monoclinic ZrO$_{2}$ (space group P2$_{1}$/c), substitutional platinum on the zirconium site, charge -1, spin 1/2, about C1 symmetry, nucleus: O with 3 Zr at 2.08 to 2.19 Å and 1 Pt at 2.29 Å, 2.29 Å from the atom with the most spin; PBEsol on HSE06 geometries (remark: this charge is never the stable one); a$_{iso}$(¹⁷O): -89.0 MHz; axial component of the ¹⁷O hyperfine tensor, (A∥ − A$_{iso}$)/2: -15.9 MHz; ¹⁷O C$_{Q}$: -2.83 MHz; local spin population from Voronoi analysis: 0.119 electrons
monoclinic HfO$_{2}$, defect pair of substitutional niobium on the hafnium site and an interstitial fluorine atom, charge -1, spin 1/2, about C1 symmetry, nucleus: O with 1 Nb at 2.04 Å, 2 Hf at 2.09 to 2.15 Å and 1 F at 2.26 Å, 2.04 Å from the atom with the most spin; HSE; a$_{iso}$(¹⁷O): 1.06 MHz; axial component of the ¹⁷O hyperfine tensor, (A∥ − A$_{iso}$)/2: -4.29 MHz; ¹⁷O C$_{Q}$: 3.41 MHz; EFG asymmetry parameter η: 0.73; local spin population from Voronoi analysis: 0.023 electrons; site-projected net spin of p character (PAW sphere): 0.008 electrons
bixbyite Y$_{2}$O$_{3}$, substitutional aluminum on the yttrium site, charge -1, spin 1/2, on the Y site with 6 O at a mean 2.28 Å, about C1 symmetry, nucleus: O with 4 Y at 2.22 to 2.31 Å, 4.2 Å from the atom with the most spin; r²SCAN on HSE06 geometries (remark: in a test radical the isotropic part was over 25% off the all-electron value); a$_{iso}$(¹⁷O): -19.7 MHz; axial component of the ¹⁷O hyperfine tensor, (A∥ − A$_{iso}$)/2: -3.85 MHz
MgO (space group Fm-3m), Ga on Mg's site next to a vacancy of Mg, charge 0, spin 1/2, about Cs symmetry, nucleus: O with 5 Mg at 2.00 to 2.06 Å, 3.05 Å from the atom with the most spin, mean of 2 alike; PBEsol on HSE06 geometries (remark: HSE06, which gave the structure, may spread the hole too far); a$_{iso}$(¹⁷O): -2.65 MHz; axial component of the ¹⁷O hyperfine tensor, (A∥ − A$_{iso}$)/2: -9.64 MHz; ¹⁷O C$_{Q}$: 1.05 MHz; local spin population from Voronoi analysis: 0.064 electrons